Simulation summary

Q: What does DFT (PBEsol) give for CoAg2Cu2 [R3m, No. 160] (+1.5% (0001) biaxial strain)?
A: The lattice strain perpendicular to the (0001) planes is -1.204 %.